Relaxed structures from a DFT study of the reaction B2H6(g) → BH3* + BH3(g) (dissociative adsorption) at the two atoms of one dimer (bare Ge and bare Ge) on otherwise H-covered Ge(001)-2×1, strained by +1.5% in its plane

They can include metastable forms and reference structures, such as a clean host or a free molecule. Learned potentials proposed many of the starting structures, and made any amorphous part.

A slab (Ge112H46), relaxed in r2SCAN+rVV10 with the first 64 atoms held:
158
Lattice="16.241 0 0 0 16.241 0 0 0 27.5" pbc="T T F"
H 2.03 0.848 6
H 6.09 0.848 6
H 10.151 0.848 6
H 14.211 0.848 6
H 2.03 3.212 6
H 6.09 3.212 6
H 10.151 3.212 6
H 14.211 3.212 6
H 2.03 4.908 6
H 6.09 4.908 6
H 10.151 4.908 6
H 14.211 4.908 6
H 2.03 7.272 6
H 6.09 7.272 6
H 10.151 7.272 6
H 14.211 7.272 6
H 2.03 8.969 6
H 6.09 8.969 6
H 10.151 8.969 6
H 14.211 8.969 6
H 2.03 11.333 6
H 6.09 11.333 6
H 10.151 11.333 6
H 14.211 11.333 6
H 2.03 13.029 6
H 6.09 13.029 6
H 10.151 13.029 6
H 14.211 13.029 6
H 2.03 15.393 6
H 6.09 15.393 6
H 10.151 15.393 6
H 14.211 15.393 6
Ge 2.03 2.03 6.987
Ge 6.09 2.03 6.987
Ge 10.151 2.03 6.987
Ge 14.211 2.03 6.987
Ge 2.03 6.09 6.987
Ge 6.09 6.09 6.987
Ge 10.151 6.09 6.987
Ge 14.211 6.09 6.987
Ge 2.03 10.151 6.987
Ge 6.09 10.151 6.987
Ge 10.151 10.151 6.987
Ge 14.211 10.151 6.987
Ge 2.03 14.211 6.987
Ge 6.09 14.211 6.987
Ge 10.151 14.211 6.987
Ge 14.211 14.211 6.987
Ge 0 2.03 8.387
Ge 4.06 2.03 8.387
Ge 8.12 2.03 8.387
Ge 12.181 2.03 8.387
Ge 0 6.09 8.387
Ge 4.06 6.09 8.387
Ge 8.12 6.09 8.387
Ge 12.181 6.09 8.387
Ge 0 10.151 8.387
Ge 4.06 10.151 8.387
Ge 8.12 10.151 8.387
Ge 12.181 10.151 8.387
Ge 0 14.211 8.387
Ge 4.06 14.211 8.387
Ge 8.12 14.211 8.387
Ge 12.181 14.211 8.387
Ge 4.093 0 9.78
Ge 8.09 0 9.78
Ge 12.216 0 9.778
Ge 16.211 0 9.778
Ge 4.088 4.06 9.778
Ge 8.085 4.06 9.777
Ge 12.212 4.062 9.783
Ge 16.204 4.061 9.781
Ge 4.091 8.12 9.779
Ge 8.095 8.121 9.781
Ge 12.225 8.12 9.78
Ge 16.208 8.121 9.779
Ge 4.088 12.181 9.778
Ge 8.085 12.181 9.778
Ge 12.212 12.178 9.783
Ge 16.204 12.18 9.781
Ge 2.031 0 11.085
Ge 10.154 0 11.082
Ge 2.027 4.06 11.084
Ge 10.143 4.058 11.085
Ge 2.03 8.12 11.084
Ge 10.161 8.12 11.084
Ge 2.027 12.181 11.084
Ge 10.143 12.183 11.086
Ge 6.093 0 11.268
Ge 14.216 0 11.265
Ge 6.087 4.053 11.262
Ge 14.208 4.067 11.276
Ge 6.094 8.12 11.262
Ge 14.218 8.12 11.278
Ge 6.087 12.188 11.262
Ge 14.209 12.173 11.276
Ge 2.031 2.03 12.428
Ge 10.157 2.028 12.426
Ge 2.029 6.09 12.427
Ge 10.192 6.097 12.438
Ge 10.192 10.144 12.44
Ge 2.029 10.151 12.427
Ge 2.031 14.211 12.428
Ge 10.157 14.213 12.426
Ge 6.092 2.03 12.721
Ge 14.214 2.029 12.714
Ge 6.077 6.089 12.706
Ge 14.2 6.095 12.736
Ge 14.2 10.146 12.736
Ge 6.077 10.152 12.706
Ge 6.092 14.211 12.721
Ge 14.214 14.212 12.714
Ge 0.131 2.031 13.983
Ge 3.931 2.03 13.984
Ge 8.257 2.026 13.981
Ge 12.059 2.034 13.98
Ge 8.228 6.049 13.989
Ge 0.129 6.092 13.981
Ge 3.927 6.089 13.985
Ge 12.057 6.179 14.042
Ge 0.129 10.149 13.981
Ge 12.058 10.062 14.043
Ge 3.927 10.152 13.985
Ge 8.228 10.193 13.99
Ge 0.131 14.211 13.983
Ge 3.931 14.211 13.984
Ge 8.257 14.215 13.98
Ge 12.059 14.207 13.98
Ge 9.226 8.121 14.843
Ge 0.779 0 15.222
Ge 3.282 0 15.224
Ge 8.91 0 15.224
Ge 11.414 0 15.219
Ge 8.947 4.04 15.225
Ge 0.778 4.062 15.221
Ge 3.281 4.058 15.224
Ge 11.448 4.084 15.207
Ge 0.781 8.121 15.221
Ge 3.284 8.121 15.222
Ge 0.778 12.179 15.221
Ge 3.281 12.183 15.224
Ge 8.946 12.201 15.225
Ge 11.448 12.157 15.207
Ge 11.603 8.121 15.607
H 0.267 -0.001 16.674
H 3.797 0.001 16.674
H 8.395 -0.001 16.674
H 11.924 0.001 16.671
H 11.923 4.043 16.672
H 0.267 4.06 16.673
H 3.798 4.062 16.674
H 8.404 4.064 16.665
H 0.272 8.12 16.674
H 3.802 8.121 16.672
H 0.267 12.18 16.673
H 3.798 12.18 16.674
H 8.404 12.176 16.666
H 11.923 12.2 16.672

A slab (B2Ge112H52), relaxed in r2SCAN+rVV10 with the first 64 atoms held:
166
Lattice="16.241 0 0 0 16.241 0 0 0 27.5" pbc="T T F"
H 2.03 0.848 6
H 6.09 0.848 6
H 10.151 0.848 6
H 14.211 0.848 6
H 2.03 3.212 6
H 6.09 3.212 6
H 10.151 3.212 6
H 14.211 3.212 6
H 2.03 4.908 6
H 6.09 4.908 6
H 10.151 4.908 6
H 14.211 4.908 6
H 2.03 7.272 6
H 6.09 7.272 6
H 10.151 7.272 6
H 14.211 7.272 6
H 2.03 8.969 6
H 6.09 8.969 6
H 10.151 8.969 6
H 14.211 8.969 6
H 2.03 11.333 6
H 6.09 11.333 6
H 10.151 11.333 6
H 14.211 11.333 6
H 2.03 13.029 6
H 6.09 13.029 6
H 10.151 13.029 6
H 14.211 13.029 6
H 2.03 15.393 6
H 6.09 15.393 6
H 10.151 15.393 6
H 14.211 15.393 6
Ge 2.03 2.03 6.987
Ge 6.09 2.03 6.987
Ge 10.151 2.03 6.987
Ge 14.211 2.03 6.987
Ge 2.03 6.09 6.987
Ge 6.09 6.09 6.987
Ge 10.151 6.09 6.987
Ge 14.211 6.09 6.987
Ge 2.03 10.151 6.987
Ge 6.09 10.151 6.987
Ge 10.151 10.151 6.987
Ge 14.211 10.151 6.987
Ge 2.03 14.211 6.987
Ge 6.09 14.211 6.987
Ge 10.151 14.211 6.987
Ge 14.211 14.211 6.987
Ge 0 2.03 8.387
Ge 4.06 2.03 8.387
Ge 8.12 2.03 8.387
Ge 12.181 2.03 8.387
Ge 0 6.09 8.387
Ge 4.06 6.09 8.387
Ge 8.12 6.09 8.387
Ge 12.181 6.09 8.387
Ge 0 10.151 8.387
Ge 4.06 10.151 8.387
Ge 8.12 10.151 8.387
Ge 12.181 10.151 8.387
Ge 0 14.211 8.387
Ge 4.06 14.211 8.387
Ge 8.12 14.211 8.387
Ge 12.181 14.211 8.387
Ge 4.093 0 9.78
Ge 8.09 0 9.78
Ge 12.215 0 9.779
Ge 16.21 0 9.778
Ge 4.087 4.06 9.778
Ge 8.086 4.061 9.78
Ge 12.213 4.061 9.78
Ge 16.204 4.062 9.782
Ge 4.088 8.121 9.778
Ge 8.093 8.121 9.779
Ge 12.224 8.12 9.778
Ge 16.207 8.12 9.78
Ge 4.088 12.181 9.778
Ge 8.087 12.18 9.78
Ge 12.213 12.18 9.781
Ge 16.204 12.18 9.781
Ge 2.03 0 11.085
Ge 10.153 -0.001 11.084
Ge 2.027 4.061 11.085
Ge 10.147 4.057 11.085
Ge 2.029 8.12 11.086
Ge 10.16 8.123 11.078
Ge 2.027 12.18 11.085
Ge 10.148 12.184 11.086
Ge 6.092 -0.001 11.269
Ge 14.214 0 11.266
Ge 6.085 4.055 11.264
Ge 14.207 4.067 11.275
Ge 6.091 8.122 11.259
Ge 14.217 8.12 11.276
Ge 6.086 12.185 11.265
Ge 14.207 12.174 11.275
Ge 2.029 2.03 12.428
Ge 10.156 2.028 12.428
Ge 2.029 6.09 12.431
Ge 10.202 6.098 12.429
Ge 10.195 10.146 12.433
Ge 2.027 10.15 12.43
Ge 2.029 14.21 12.428
Ge 10.156 14.213 12.43
Ge 6.09 2.029 12.721
Ge 14.21 2.03 12.714
Ge 6.072 6.093 12.705
Ge 14.192 6.094 12.732
Ge 6.075 10.148 12.709
Ge 14.191 10.147 12.732
Ge 6.091 14.211 12.723
Ge 14.21 14.211 12.714
Ge 0.128 2.03 13.983
Ge 3.929 2.029 13.984
Ge 8.254 2.027 13.981
Ge 12.056 2.036 13.985
Ge 0.12 6.09 13.977
Ge 3.925 6.091 13.995
Ge 8.241 6.054 13.954
Ge 12.055 6.194 14.046
Ge 12.054 10.048 14.044
Ge 3.924 10.149 13.992
Ge 0.12 10.151 13.976
Ge 8.24 10.191 13.965
Ge 0.128 14.21 13.982
Ge 3.93 14.211 13.984
Ge 8.255 14.212 13.985
Ge 12.057 14.204 13.985
Ge 9.209 8.125 14.891
Ge 0.777 -0.001 15.221
Ge 3.279 -0.001 15.224
Ge 8.908 0 15.225
Ge 11.412 0 15.221
Ge 0.774 4.063 15.221
Ge 3.277 4.056 15.226
Ge 8.94 4.051 15.212
Ge 11.443 4.092 15.204
Ge 0.76 8.12 15.215
Ge 3.259 8.121 15.229
Ge 11.444 12.149 15.204
Ge 0.773 12.177 15.22
Ge 3.277 12.183 15.225
Ge 8.941 12.19 15.222
Ge 11.625 8.12 15.646
H 6.309 8.303 16.257
H 0.264 -0.001 16.673
H 3.794 0.001 16.675
H 8.392 0.001 16.676
H 11.92 0.001 16.674
H 0.262 4.061 16.673
H 3.792 4.055 16.678
H 8.386 4.088 16.651
H 11.909 4.051 16.672
H 0.25 8.12 16.667
H 3.747 8.122 16.689
H 0.262 12.178 16.672
H 3.791 12.182 16.676
H 8.396 12.157 16.662
H 11.917 12.192 16.67
H 6.969 6.444 16.802
B 7.079 7.736 16.961
H 8.25 8.038 16.963
H 5.432 6.175 18.101
B 6.579 6.482 18.068
H 6.654 7.794 18.202
H 7.405 5.968 18.747

A slab (B2Ge112H52), relaxed in r2SCAN+rVV10 with the first 64 atoms held:
166
Lattice="16.241 0 0 0 16.241 0 0 0 27.5" pbc="T T F"
H 2.03 0.848 6
H 6.09 0.848 6
H 10.151 0.848 6
H 14.211 0.848 6
H 2.03 3.212 6
H 6.09 3.212 6
H 10.151 3.212 6
H 14.211 3.212 6
H 2.03 4.908 6
H 6.09 4.908 6
H 10.151 4.908 6
H 14.211 4.908 6
H 2.03 7.272 6
H 6.09 7.272 6
H 10.151 7.272 6
H 14.211 7.272 6
H 2.03 8.969 6
H 6.09 8.969 6
H 10.151 8.969 6
H 14.211 8.969 6
H 2.03 11.333 6
H 6.09 11.333 6
H 10.151 11.333 6
H 14.211 11.333 6
H 2.03 13.029 6
H 6.09 13.029 6
H 10.151 13.029 6
H 14.211 13.029 6
H 2.03 15.393 6
H 6.09 15.393 6
H 10.151 15.393 6
H 14.211 15.393 6
Ge 2.03 2.03 6.987
Ge 6.09 2.03 6.987
Ge 10.151 2.03 6.987
Ge 14.211 2.03 6.987
Ge 2.03 6.09 6.987
Ge 6.09 6.09 6.987
Ge 10.151 6.09 6.987
Ge 14.211 6.09 6.987
Ge 2.03 10.151 6.987
Ge 6.09 10.151 6.987
Ge 10.151 10.151 6.987
Ge 14.211 10.151 6.987
Ge 2.03 14.211 6.987
Ge 6.09 14.211 6.987
Ge 10.151 14.211 6.987
Ge 14.211 14.211 6.987
Ge 0 2.03 8.387
Ge 4.06 2.03 8.387
Ge 8.12 2.03 8.387
Ge 12.181 2.03 8.387
Ge 0 6.09 8.387
Ge 4.06 6.09 8.387
Ge 8.12 6.09 8.387
Ge 12.181 6.09 8.387
Ge 0 10.151 8.387
Ge 4.06 10.151 8.387
Ge 8.12 10.151 8.387
Ge 12.181 10.151 8.387
Ge 0 14.211 8.387
Ge 4.06 14.211 8.387
Ge 8.12 14.211 8.387
Ge 12.181 14.211 8.387
Ge 4.093 0 9.78
Ge 8.09 0 9.78
Ge 12.216 0 9.778
Ge 16.21 0 9.778
Ge 4.088 4.06 9.778
Ge 8.088 4.061 9.781
Ge 12.212 4.061 9.781
Ge 16.204 4.061 9.781
Ge 4.088 8.12 9.778
Ge 8.093 8.121 9.779
Ge 12.223 8.12 9.779
Ge 16.207 8.121 9.779
Ge 4.087 12.181 9.778
Ge 8.087 12.18 9.78
Ge 12.214 12.18 9.781
Ge 16.205 12.18 9.781
Ge 2.03 0 11.085
Ge 10.153 0.002 11.083
Ge 2.027 4.06 11.084
Ge 10.148 4.058 11.088
Ge 2.028 8.121 11.085
Ge 10.159 8.118 11.08
Ge 2.028 12.18 11.085
Ge 10.148 12.183 11.088
Ge 6.092 0.001 11.269
Ge 14.214 0 11.266
Ge 6.087 4.055 11.265
Ge 14.207 4.067 11.274
Ge 6.09 8.119 11.259
Ge 14.217 8.12 11.275
Ge 6.086 12.187 11.263
Ge 14.209 12.174 11.274
Ge 2.029 2.03 12.428
Ge 10.156 2.028 12.43
Ge 2.026 6.09 12.428
Ge 10.19 6.096 12.436
Ge 10.202 10.142 12.433
Ge 2.03 10.15 12.43
Ge 2.03 14.21 12.428
Ge 10.158 14.214 12.427
Ge 6.091 2.03 12.723
Ge 14.21 2.03 12.714
Ge 6.074 6.092 12.708
Ge 14.19 6.093 12.731
Ge 6.071 10.148 12.703
Ge 14.195 10.148 12.73
Ge 6.089 14.211 12.721
Ge 14.212 14.211 12.714
Ge 0.128 2.031 13.982
Ge 3.929 2.03 13.984
Ge 8.255 2.03 13.985
Ge 12.057 2.038 13.985
Ge 0.119 6.089 13.975
Ge 3.922 6.09 13.989
Ge 8.236 6.053 13.969
Ge 12.053 6.193 14.042
Ge 12.06 10.046 14.045
Ge 3.926 10.148 13.995
Ge 0.122 10.151 13.976
Ge 8.239 10.188 13.958
Ge 0.129 14.21 13.983
Ge 3.929 14.211 13.985
Ge 8.255 14.218 13.979
Ge 12.058 14.206 13.983
Ge 9.204 8.117 14.905
Ge 0.776 0 15.221
Ge 3.279 0 15.224
Ge 8.91 0.001 15.226
Ge 11.414 0.001 15.221
Ge 0.772 4.063 15.219
Ge 3.276 4.058 15.224
Ge 8.94 4.052 15.222
Ge 11.444 4.093 15.204
Ge 0.762 8.119 15.213
Ge 3.26 8.117 15.226
Ge 11.448 12.149 15.201
Ge 0.776 12.177 15.22
Ge 3.28 12.183 15.225
Ge 8.945 12.193 15.207
Ge 11.631 8.121 15.646
H 6.307 8.241 16.418
H 8.391 12.16 16.649
H 0.264 0 16.673
H 3.794 0.002 16.675
H 11.922 0 16.674
H 0.26 4.061 16.671
H 3.79 4.06 16.675
H 8.397 4.083 16.664
H 11.917 4.052 16.67
H 0.252 8.118 16.666
H 3.745 8.116 16.687
H 0.265 12.178 16.672
H 3.794 12.185 16.677
H 11.916 12.195 16.668
H 8.393 16.237 16.676
H 8.324 8.071 16.899
B 7.243 8.605 17.049
H 7.378 9.898 16.957
H 6.963 8.545 18.328
B 7.148 9.856 18.26
H 6.102 10.382 18.455
H 8.134 10.147 18.849

A slab (B2Ge112H52), relaxed in r2SCAN+rVV10 with the first 64 atoms held:
166
Lattice="16.241 0 0 0 16.241 0 0 0 27.5" pbc="T T F"
H 2.03 0.848 6
H 6.09 0.848 6
H 10.151 0.848 6
H 14.211 0.848 6
H 2.03 3.212 6
H 6.09 3.212 6
H 10.151 3.212 6
H 14.211 3.212 6
H 2.03 4.908 6
H 6.09 4.908 6
H 10.151 4.908 6
H 14.211 4.908 6
H 2.03 7.272 6
H 6.09 7.272 6
H 10.151 7.272 6
H 14.211 7.272 6
H 2.03 8.969 6
H 6.09 8.969 6
H 10.151 8.969 6
H 14.211 8.969 6
H 2.03 11.333 6
H 6.09 11.333 6
H 10.151 11.333 6
H 14.211 11.333 6
H 2.03 13.029 6
H 6.09 13.029 6
H 10.151 13.029 6
H 14.211 13.029 6
H 2.03 15.393 6
H 6.09 15.393 6
H 10.151 15.393 6
H 14.211 15.393 6
Ge 2.03 2.03 6.987
Ge 6.09 2.03 6.987
Ge 10.151 2.03 6.987
Ge 14.211 2.03 6.987
Ge 2.03 6.09 6.987
Ge 6.09 6.09 6.987
Ge 10.151 6.09 6.987
Ge 14.211 6.09 6.987
Ge 2.03 10.151 6.987
Ge 6.09 10.151 6.987
Ge 10.151 10.151 6.987
Ge 14.211 10.151 6.987
Ge 2.03 14.211 6.987
Ge 6.09 14.211 6.987
Ge 10.151 14.211 6.987
Ge 14.211 14.211 6.987
Ge 0 2.03 8.387
Ge 4.06 2.03 8.387
Ge 8.12 2.03 8.387
Ge 12.181 2.03 8.387
Ge 0 6.09 8.387
Ge 4.06 6.09 8.387
Ge 8.12 6.09 8.387
Ge 12.181 6.09 8.387
Ge 0 10.151 8.387
Ge 4.06 10.151 8.387
Ge 8.12 10.151 8.387
Ge 12.181 10.151 8.387
Ge 0 14.211 8.387
Ge 4.06 14.211 8.387
Ge 8.12 14.211 8.387
Ge 12.181 14.211 8.387
Ge 4.092 0 9.781
Ge 8.089 0 9.779
Ge 12.215 0 9.778
Ge 16.21 0 9.777
Ge 4.088 4.059 9.776
Ge 8.087 4.059 9.777
Ge 12.211 4.063 9.783
Ge 16.202 4.061 9.781
Ge 4.09 8.12 9.778
Ge 8.095 8.121 9.781
Ge 12.223 8.121 9.781
Ge 16.206 8.121 9.78
Ge 4.087 12.182 9.777
Ge 8.087 12.181 9.778
Ge 12.211 12.178 9.784
Ge 16.202 12.18 9.781
Ge 10.153 0.002 11.08
Ge 2.027 4.058 11.081
Ge 10.143 4.061 11.087
Ge 2.029 8.12 11.083
Ge 10.161 8.123 11.087
Ge 2.026 12.18 11.082
Ge 10.143 12.18 11.088
Ge 2.03 16.239 11.085
Ge 6.092 0 11.267
Ge 14.216 0 11.264
Ge 6.088 4.052 11.257
Ge 14.208 4.068 11.277
Ge 6.094 8.12 11.26
Ge 14.217 8.122 11.281
Ge 6.087 12.188 11.258
Ge 14.209 12.171 11.279
Ge 2.03 2.029 12.427
Ge 10.156 2.029 12.425
Ge 2.029 6.087 12.423
Ge 10.188 6.1 12.443
Ge 10.191 10.143 12.448
Ge 2.026 10.15 12.426
Ge 2.028 14.208 12.428
Ge 10.153 14.215 12.422
Ge 6.092 2.03 12.719
Ge 14.213 2.029 12.714
Ge 6.076 6.085 12.698
Ge 14.199 6.095 12.738
Ge 14.198 10.146 12.745
Ge 6.075 10.155 12.699
Ge 6.089 14.211 12.718
Ge 14.212 14.211 12.713
Ge 0.13 2.03 13.983
Ge 3.931 2.029 13.982
Ge 8.256 2.028 13.98
Ge 12.059 2.035 13.98
Ge 8.219 6.047 13.99
Ge 0.132 6.09 13.979
Ge 3.931 6.084 13.976
Ge 12.058 6.18 14.045
Ge 0.13 10.144 13.986
Ge 3.929 10.153 13.978
Ge 8.218 10.195 13.99
Ge 0.129 14.208 13.984
Ge 3.929 14.209 13.982
Ge 8.253 14.216 13.977
Ge 12.056 14.209 13.974
Ge 12.058 10.067 14.056
Ge 9.205 8.121 14.841
Ge 0.78 -0.001 15.22
Ge 3.281 -0.001 15.22
Ge 8.908 0 15.22
Ge 11.411 0.001 15.215
Ge 8.946 4.041 15.227
Ge 0.78 4.062 15.221
Ge 3.282 4.058 15.22
Ge 11.446 4.084 15.207
Ge 0.799 8.114 15.216
Ge 3.296 8.117 15.209
Ge 0.778 12.175 15.222
Ge 3.28 12.181 15.222
Ge 8.94 12.204 15.224
Ge 11.44 12.168 15.207
Ge 11.578 8.121 15.603
H 14.398 9.616 16.616
H 0.269 -0.002 16.672
H 3.797 -0.001 16.67
H 8.392 0 16.67
H 11.922 -0.001 16.667
H 11.919 4.042 16.672
H 0.27 4.062 16.673
H 3.802 4.064 16.669
H 8.406 4.066 16.668
H 0.318 8.097 16.674
H 3.814 8.117 16.659
H 0.269 12.176 16.676
H 3.799 12.178 16.671
H 8.398 12.179 16.664
H 11.899 12.237 16.673
B 13.999 9.762 17.73
H 13.237 10.631 18.004
H 13.538 8.617 18.179
H 15.043 9.828 18.534
H 15.319 7.828 18.764
B 14.556 8.706 19.008
H 14.145 8.89 20.107

A slab (BGe112H49), relaxed in r2SCAN+rVV10 with the first 64 atoms held:
162
Lattice="16.241 0 0 0 16.241 0 0 0 27.5" pbc="T T F"
H 2.03 0.848 6
H 6.09 0.848 6
H 10.151 0.848 6
H 14.211 0.848 6
H 2.03 3.212 6
H 6.09 3.212 6
H 10.151 3.212 6
H 14.211 3.212 6
H 2.03 4.908 6
H 6.09 4.908 6
H 10.151 4.908 6
H 14.211 4.908 6
H 2.03 7.272 6
H 6.09 7.272 6
H 10.151 7.272 6
H 14.211 7.272 6
H 2.03 8.969 6
H 6.09 8.969 6
H 10.151 8.969 6
H 14.211 8.969 6
H 2.03 11.333 6
H 6.09 11.333 6
H 10.151 11.333 6
H 14.211 11.333 6
H 2.03 13.029 6
H 6.09 13.029 6
H 10.151 13.029 6
H 14.211 13.029 6
H 2.03 15.393 6
H 6.09 15.393 6
H 10.151 15.393 6
H 14.211 15.393 6
Ge 2.03 2.03 6.987
Ge 6.09 2.03 6.987
Ge 10.151 2.03 6.987
Ge 14.211 2.03 6.987
Ge 2.03 6.09 6.987
Ge 6.09 6.09 6.987
Ge 10.151 6.09 6.987
Ge 14.211 6.09 6.987
Ge 2.03 10.151 6.987
Ge 6.09 10.151 6.987
Ge 10.151 10.151 6.987
Ge 14.211 10.151 6.987
Ge 2.03 14.211 6.987
Ge 6.09 14.211 6.987
Ge 10.151 14.211 6.987
Ge 14.211 14.211 6.987
Ge 0 2.03 8.387
Ge 4.06 2.03 8.387
Ge 8.12 2.03 8.387
Ge 12.181 2.03 8.387
Ge 0 6.09 8.387
Ge 4.06 6.09 8.387
Ge 8.12 6.09 8.387
Ge 12.181 6.09 8.387
Ge 0 10.151 8.387
Ge 4.06 10.151 8.387
Ge 8.12 10.151 8.387
Ge 12.181 10.151 8.387
Ge 0 14.211 8.387
Ge 4.06 14.211 8.387
Ge 8.12 14.211 8.387
Ge 12.181 14.211 8.387
Ge 4.09 0 9.778
Ge 8.085 0 9.78
Ge 12.211 0 9.78
Ge 16.208 0 9.781
Ge 4.094 4.06 9.778
Ge 8.089 4.065 9.786
Ge 12.216 4.061 9.78
Ge 16.216 4.059 9.777
Ge 4.091 8.12 9.778
Ge 8.073 8.121 9.778
Ge 12.211 8.12 9.779
Ge 16.212 8.121 9.778
Ge 4.095 12.181 9.778
Ge 8.089 12.176 9.786
Ge 12.216 12.18 9.78
Ge 16.216 12.182 9.777
Ge 2.029 0 11.085
Ge 10.147 0 11.082
Ge 2.033 4.06 11.085
Ge 10.16 4.062 11.094
Ge 2.031 8.121 11.086
Ge 10.14 8.121 11.073
Ge 2.034 12.181 11.085
Ge 10.16 12.18 11.094
Ge 6.085 0 11.267
Ge 14.208 0 11.27
Ge 6.086 4.063 11.271
Ge 14.218 4.051 11.26
Ge 6.079 8.121 11.276
Ge 14.211 8.121 11.261
Ge 6.087 12.178 11.271
Ge 14.218 12.19 11.26
Ge 2.03 2.03 12.428
Ge 10.144 2.027 12.431
Ge 2.034 6.09 12.428
Ge 10.103 6.112 12.444
Ge 10.104 10.13 12.443
Ge 2.034 10.151 12.428
Ge 2.03 14.211 12.428
Ge 10.144 14.214 12.431
Ge 6.086 2.029 12.716
Ge 14.211 2.03 12.723
Ge 6.086 6.088 12.725
Ge 14.235 6.085 12.7
Ge 6.087 10.153 12.725
Ge 14.236 10.156 12.7
Ge 6.086 14.212 12.716
Ge 14.211 14.211 12.723
Ge 0.131 2.03 13.985
Ge 3.929 2.031 13.985
Ge 8.241 2.034 13.984
Ge 12.045 2.027 13.984
Ge 12.089 6.045 13.982
Ge 0.138 6.089 13.986
Ge 3.929 6.093 13.987
Ge 8.219 6.147 14.026
Ge 3.929 10.148 13.987
Ge 8.22 10.094 14.026
Ge 0.138 10.153 13.986
Ge 12.089 10.196 13.982
Ge 0.131 14.211 13.985
Ge 3.929 14.21 13.985
Ge 8.241 14.206 13.984
Ge 12.045 14.213 13.984
Ge 11.156 8.12 14.866
Ge 0.779 0 15.224
Ge 3.282 0 15.223
Ge 8.886 0 15.221
Ge 11.39 0 15.227
Ge 11.351 4.044 15.227
Ge 0.781 4.058 15.225
Ge 3.284 4.062 15.226
Ge 8.85 4.079 15.218
Ge 0.781 8.12 15.223
Ge 3.285 8.121 15.232
Ge 0.781 12.183 15.225
Ge 3.284 12.179 15.226
Ge 8.851 12.161 15.219
Ge 11.352 12.197 15.227
Ge 8.697 8.12 15.473
H 0.262 -0.001 16.674
H 3.795 0.001 16.674
H 8.376 -0.001 16.672
H 11.907 0.001 16.677
H 8.371 4.045 16.678
H 0.26 4.06 16.673
H 3.796 4.06 16.676
H 11.903 4.081 16.662
H 0.253 8.12 16.669
H 3.79 8.121 16.682
H 0.26 12.179 16.673
H 3.796 12.182 16.676
H 8.372 12.194 16.678
H 11.903 12.161 16.662
H 6.875 8.132 17.249
B 8.072 8.129 17.462
H 8.508 7.105 17.929
H 8.514 9.155 17.918
